Simulation summary

DFT-PBEsol run on SrAgZnGe2 [I-4m2] (remark: without LO-TO splitting) finished: highest zone-center phonon frequency = 233 cm-1
SOGGA run on Ba₄As₂HBr [R3̄m, #166], (0001) biaxial strain, ε = +1.5% (remark: doubtful) finished: mean electronic relative permittivity = 6.859, long-wavelength refractive index (mean over directions) = 2.619
DFT-PBEsol run on Ti₃TaGe₂ [I4mm, #107] (remark: without LO-TO splitting) finished: highest zone-center phonon frequency = 364 cm-1
PET-MAD-S 1.6 (machine-learned potential) run on SnCaSr₂Te₂Se₂ [P2/m, #10] finished: transverse speed of sound in a polycrystal = 2.356 km/s, elastic Debye temperature = 244.7 K
PET-MAD-S 1.6 (machine-learned potential) run on AlTaTi [P6₃/mmc, #194] (remark: without LO-TO splitting) finished: highest zone-center phonon frequency = 365 cm-1
hybrid DFT (HSE06) run on SiGeC₃ [Cm, #8] finished: formation energy = 0.8 eV/atom
PBE0 run on zinc-blende SiGe [F4̄3m, #216], under uniaxial strain of +2.25% in the [110] direction finished: calculated smallest direct gap = 3.038 eV
DFT-PBEsol run on Ga₂BaSiN₄ [I4̄2m, #121] finished: volume = 13 Å³/atom